1. BaSrTa$_2$O$_6$ in Amm2, under uniaxial strain of +0.8% in the [100] direction: GGA-PBE energy relative to the unstrained structure 0.588 meV atom⁻¹, stress along the uniaxial loading direction (positive for tension) 1.883 GPa
2. Sn3C2Ge in I-4m2, +1% uniaxial strain along [110]: GGA-PBE energy relative to the unstrained structure 0.491 meV atom⁻¹, stress along the uniaxial loading direction (positive for tension) 0.909 GPa
3. Zr$_2$TaNb$_2$N$_5$ in R3m, under biaxial strain of -2.25% in the (0001) plane, other dimensions fixed: PET-MAD-S 1.6 (machine-learned potential) energy relative to the unstrained structure 18.55 meV atom⁻¹, mean in-plane stress σ$_∥$ (positive = tensile) -12.12 GPa
4. PdNiGe$_2$ in Pmn2$_1$, (001) in-plane biaxial strain of +3.6%: SevenNet-0 (machine-learned potential) energy relative to the unstrained structure 10.55 meV atom⁻¹, mean in-plane stress σ$_∥$ (positive = tensile) 3.136 GPa
5. Ba$_2$ScGaO$_4$F$_2$ in I4/mmm, (110) in-plane biaxial strain of -1%: LDA energy relative to the unstrained structure 2.313 meV atom⁻¹, mean in-plane stress σ$_∥$ (positive = tensile) -2.643 GPa
6. Mn$_2$FeTe$_3$ in R32, under biaxial strain of -2.25% in the (0001) plane, other dimensions fixed: PET-OMat-S (machine-learned potential) energy relative to the unstrained structure 7.286 meV atom⁻¹, mean in-plane stress σ$_∥$ (positive = tensile) -2.521 GPa
7. Mo$_3$Cr$_3$Si$_2$ in R32, under uniaxial strain of +1.5% in the [0001] direction: CHGNet 0.3.0 (machine-learned potential) energy relative to the unstrained structure 1.441 meV atom⁻¹, stress along the uniaxial loading direction (positive for tension) 2.226 GPa
8. ordered W$_{0.5}$Mo$_{0.5}$O$_3$ in Amm2, (001) in-plane biaxial strain of +1%: r²SCAN energy relative to the unstrained structure 2.493 meV atom⁻¹, mean in-plane stress σ$_∥$ (positive = tensile) 2.833 GPa
9. YSc2In2N5 in Imm2, +1.6% biaxial strain in the (001) plane: GGA-PBE energy relative to the unstrained structure 7.325 meV atom⁻¹, mean in-plane stress σ$_∥$ (positive = tensile) 5.562 GPa
10. ScBa2NbO6 in P4/mmm, -1.6% biaxial strain in the (001) plane: GGA-PBE energy relative to the unstrained structure 7.612 meV atom⁻¹, mean in-plane stress σ$_∥$ (positive = tensile) -5.509 GPa
11. In$_2$GaAlO$_6$ in R3, under uniaxial strain of -1.2% in the [1-100] direction: GGA-PBE energy relative to the unstrained structure 1.281 meV atom⁻¹, stress along the uniaxial loading direction (positive for tension) -2.946 GPa
12. Fe7Co4Ni3 in Pm, +1.5% shear strain between [001] and [010]: EAM (force field) energy relative to the unstrained structure 0.768 meV atom⁻¹, shear stress τ 1.437 GPa